Calculated properties

We ran r²SCAN on the (10-10) surface of ScAg2InO4 [P-3m1] (8.4 Å film) and found that its computed band gap is 1.16 eV. When the (11-20) MnLa₂MgO₆ surface [R-3] (8.2 Å thick film) is calculated with HISS, the electron affinity is 3.81 eV. We ran HSE on the (0001) Ag₂Pt₇ surface [P-31m] (20.7 Å thick film) and found that its computed band gap is 0.00 eV. When MgCa₂S₃ [P-3m1] is calculated with HSE, the computed widest gap near the Fermi level is 3.571 eV and the computed gap between filled and empty levels is 3.571 eV. When the (110) Pb₃Li₈ surface [C2/m] (4.0 Å thick film) is calculated with HISS, the density of states within about 0.2 eV of the Fermi level is 0.140 states/eV per atom. We ran r²SCAN on palladium incorporated on the gold sublattice (Pd_Au) in Al₃AuSc₂ [R-3m] (substitution level 1/8) and found that its density of states within about 0.4 eV of the Fermi level is 0.656 states/eV per atom. We ran AM05 on bismuth incorporated on the vanadium sublattice (Bi_V) (site 2 of 3) in V₅Ba₅O₁₄ [P-3m1] (substitution level 1/5) (remark: doubtful: it includes the strain energy of another functional's geometry) and found that its substitution energy is 3.61 eV. When a neutral selenium vacancy defect (v_Se) (next to 1 Sn and 2 Ti) in a sheet of Sn₂Ti₂ZrSe₁₀ (30-atom supercell) is calculated with HSE (remark: doubtful: the run may have ended in a false, metastable or unconverged electronic or spin state), the work function is 5.16 eV. We ran B1WC on zinc incorporated on the magnesium sublattice (Zn_Mg) (4-fold site) in Mg₂Ge₃O₈ [P6₃mc] (substitution level 1/4) and found that its computed widest gap near the Fermi level is 4.346 eV and its computed gap between filled and empty levels is 4.346 eV. We ran HISS on W₄Mo₂TaNb₂ [C2/m] and found that its computed band gap is 0.00 eV. When InMg₂Ba₆ [Fmmm] is calculated with PET-MAD-S 1.6 (machine-learned potential), the bulk modulus is 13 GPa. When Ti2NbC [C2/m] is calculated with r²SCAN, the volume is 14.3 Å³ per atom. We ran HSE on Ga substituting for B in In3BN4 [P63mc] (16.7% Ga) and found that its computed widest gap near the Fermi level is 1.208 eV and its computed gap between filled and empty levels is 1.208 eV. When the (110) Heusler AlPd₂Sc surface [Fm-3m] (8.9 Å thick film) is calculated with mBEEF (remark: doubtful: it includes the strain energy of another functional's geometry), the surface energy is 1.30 J/m². We ran r2SCAN+D3(BJ) on a sheet of CaSr₂I₆ [C2/m] (2-layer) and found that its computed smallest direct gap is 4.388 eV. We ran HSE on the (110) Ga₂SiS surface [I-42d] (9.8 Å thick film) and found that its mean distance to the nearest neighbour is 2.380 Å, its distance between the film's outermost nuclei is 8.731 Å and its shortest distance between two atoms is 2.344 Å.